r2SCAN meta-GGA run on NiAu5Ga2Bi2 [P3m1] finished: density of states within about 0.2 eV of the Fermi energy = 0.382 states/eV per atom